r2SCAN predicts that tetragonal CoBe3O [P-4m2, No. 115] has a formation energy of -1.0 eV per atom.

r2SCAN+U predicts that Mg9V7O16 [C2/m] has a gain of a spin spiral over the lowest collinear order of 6.9 meV per magnetic atom and an angle from collinear of the spiral's nearest spins that turn of 75 °.

r2SCAN+U predicts that rhombohedral VSiO3 [R-3, No. 148] has a formation energy of -2.7 eV per atom.

r2SCAN predicts that hexagonal Fe3Ru3Ag [P6/mmm, No. 191] has a magnetic moment of 0.0 μB per atom.

r2SCAN predicts that orthorhombic YNiZn4 [Cmcm, No. 63] has a volume of 16 Å³ per atom.

r2SCAN predicts that monoclinic Mg2SnGeP4 [Pc, No. 7] has a formation energy of -0.4 eV per atom.

r2SCAN predicts that monoclinic MnAl3Ge [Cm, No. 8] has a density of 4.56 g/cm³, an energy above competing phases of 154 meV/atom, a cohesive energy of 3.60 eV/atom and a states at Fermi level of 0.37 per eV per atom.

r2SCAN gives orthorhombic ZrPdB [Cmmm, No. 65] a density of 7.62 g/cm³, an energy above competing phases of 247 meV/atom, a cohesive energy of 6.01 eV/atom and a states at Fermi level of 0.26 per eV per atom.

r2SCAN+U+rVV10 predicts that CoSnNbO6 [P321] has a volume of 11 Å³ per atom.

r2SCAN gives monoclinic Mg2ZrAu [C2/m, No. 12] a density of 6.75 g/cm³, an energy above competing phases of 70 meV/atom, a cohesive energy of 3.48 eV/atom and a states at Fermi level of 0.60 per eV per atom.

r2SCAN predicts that orthorhombic NiZrN2 [Pnma, No. 62] has a density of 6.02 g/cm³ and a cohesive energy of 5.87 eV/atom.

r2SCAN+rVV10 predicts that ScIrS3 [Pnma] has a computed least direct gap of 0.97 eV.

r2SCAN predicts that orthorhombic Mn5Ge2SiB [Cmcm, No. 63] has a volume of 12 Å³ per atom.

r2SCAN gives tetragonal V5Ru2Pt3 [P4/mmm, No. 123] a formation energy of -0.2 eV per atom.

r2SCAN+U gives AlRuO4 [I41md] a volume of 10 Å³ per atom.

r2SCAN gives the (0001) facet of trigonal Co3Se4 [P-31m, No. 162] a surface energy of 0.5 J/m².